Computed values

r2SCAN run on orthorhombic KCuNpS3 (potassium copper neptunium sulfide) in #63, T/K = 300 finished: cubic forces at classical thermal displacements percent of harmonic = 22, four phonon percent of heat carrying phonons scattering = 17, tunnelling percent of conductivity = 4
r2SCAN+rVV10 run on MnPSe3 in C2/m, at 300 K finished: cubic forces at classical thermal displacements percent of harmonic = 17, four phonon percent of heat carrying phonons scattering = 8, tunnelling percent of conductivity = 3
r2SCAN+rVV10 run on trigonal elemental phosphorus in #164, T/K = 600 finished: cubic forces at classical thermal displacements percent of harmonic = 20, four phonon percent of heat carrying phonons scattering = 22, tunnelling percent of conductivity = 0.00
r2SCAN+rVV10 run on hexagonal La3MgAlSe7 (lanthanum magnesium aluminum selenide) in #173, T/K = 600 finished: cubic forces at classical thermal displacements percent of harmonic = 25, four phonon percent of heat carrying phonons scattering = 9, tunnelling percent of conductivity = 26
r2SCAN run on tetragonal tantalum(IV) oxide in #88, T/K = 600 finished: cubic forces at classical thermal displacements percent of harmonic = 21, four phonon percent of heat carrying phonons scattering = 7, tunnelling percent of conductivity = 17
r2SCAN+U run on tetragonal NiSr2SbO6 in #87, T/K = 300 finished: cubic forces at classical thermal displacements percent of harmonic = 17, four phonon percent of heat carrying phonons scattering = 10, tunnelling percent of conductivity = 11
r2SCAN run on rhombohedral La6RhO12 (lanthanum rhodium oxide) in #148, T/K = 300 finished: cubic forces at classical thermal displacements percent of harmonic = 16, four phonon percent of heat carrying phonons scattering = 5, tunnelling percent of conductivity = 11
r2SCAN run on tetragonal tantalum monoarsenide in #109, T/K = 300 finished: cubic forces at classical thermal displacements percent of harmonic = 12, four phonon percent of heat carrying phonons scattering = 2, tunnelling percent of conductivity = 0.00
r2SCAN run on rhombohedral Nd4Si3S12 in #161, T/K = 600 finished: cubic forces at classical thermal displacements percent of harmonic = 23, four phonon percent of heat carrying phonons scattering = 27, tunnelling percent of conductivity = 66
r2SCAN+rVV10 run on monoclinic ZnPSeS2 in #12, T/K = 300 finished: cubic forces at classical thermal displacements percent of harmonic = 16, four phonon percent of heat carrying phonons scattering = 14, tunnelling percent of conductivity = 14
r2SCAN run on orthorhombic Ca3Al2N4 (calcium aluminum nitride) in #52, T/K = 600 finished: cubic forces at classical thermal displacements percent of harmonic = 19, four phonon percent of heat carrying phonons scattering = 12, tunnelling percent of conductivity = 38
r2SCAN run on TiIrZnAl in F-43m, at 300 K finished: cubic forces at classical thermal displacements percent of harmonic = 14, four phonon percent of heat carrying phonons scattering = 23, tunnelling percent of conductivity = 4
r2SCAN run on calcite LuBO3 in R-3c, at 300 K finished: cubic forces at classical thermal displacements percent of harmonic = 14, four phonon percent of heat carrying phonons scattering = 5, tunnelling percent of conductivity = 3
r2SCAN run on Rb2PtC2 in P-3m1, at 300 K finished: cubic forces at classical thermal displacements percent of harmonic = 18, four phonon percent of heat carrying phonons scattering = 19, tunnelling percent of conductivity = 2
r2SCAN run on PrRhO3 in Pnma, at 600 K finished: cubic forces at classical thermal displacements percent of harmonic = 23, four phonon percent of heat carrying phonons scattering = 14, tunnelling percent of conductivity = 13
r2SCAN+rVV10 run on triclinic AlGaMgTeSe3 in #1, T/K = 600 finished: cubic forces at classical thermal displacements percent of harmonic = 26, four phonon percent of heat carrying phonons scattering = 14, tunnelling percent of conductivity = 3